CsLiSnS2 in C2/m by N12 → hole mass (harmonic mean over directions) 1.582 m_e
tetragonal Fr₂NbSeBr₅ in No. 107 by r2SCAN+D3(BJ)-ATM (remark: doubtful) → hole mass (harmonic mean over directions) 1.755 m_e
monoclinic Cs₂KH₆N₃ in No. 8 by mTASK (remark: doubtful) → hole mass (harmonic mean over directions) 5.664 m_e
monoclinic CsKCd₂SPo₂ in No. 8 by TM → hole mass (harmonic mean over directions) 0.365 m_e
trigonal Li₂TiF₆ in No. 162 by HSE06 (remark: doubtful) → hole mass (harmonic mean over directions) 2.097 m_e
tetragonal CsMg₄Bi₃ in No. 123 by vdW-DF3-opt1 → hole mass (harmonic mean over directions) 0.156 m_e
tetragonal BiSO in No. 139 by optB88-vdW → hole mass (harmonic mean over directions) 0.276 m_e
orthorhombic Sn₄O₂F₂IBr in No. 35 by PBEsol → hole mass (harmonic mean over directions) 1.212 m_e, shear modulus (Hill average) 17.18 GPa, Young's modulus (Hill average) 45.03 GPa, highest zone-centre vibration of the computed cell 408.0 cm⁻¹, Poisson's ratio (Hill average) 0.311, longitudinal speed of sound in a polycrystal 3.217 km/s
trigonal CaZn₇O₈ in No. 156 by r2SCAN → hole mass (harmonic mean over directions) 0.737 m_e
Cs2TeN2 in R-3m by WC → hole mass (harmonic mean over directions) 1.407 m_e
monoclinic MgHgZnSe₃ in No. 8 by TASK → hole mass (harmonic mean over directions) 0.420 m_e
monoclinic Al₇GaP₃As₄Sb in No. 6 by r2SCAN → hole mass (harmonic mean over directions) 0.296 m_e, highest zone-centre vibration of the computed cell 433.4 cm⁻¹, energy of mixing from Ga8P3As4Sb and Al8P3As4Sb in the Pm structure 2.088 meV/atom
rhombohedral Sn₃NO₄F₃ in No. 146 by r2SCAN (remark: doubtful) → hole mass (harmonic mean over directions) 3.535 m_e
KNbS3 in R-3 by r2SCAN+D3(BJ) (remark: doubtful) → hole mass (harmonic mean over directions) 0.693 m_e
tetragonal BeCdZn₂S₄ in No. 121 by LDA → hole mass (harmonic mean over directions) 0.494 m_e
rhombohedral Cd₃Zn₄Se₇ in No. 160 by r2SCAN → hole mass (harmonic mean over directions) 0.350 m_e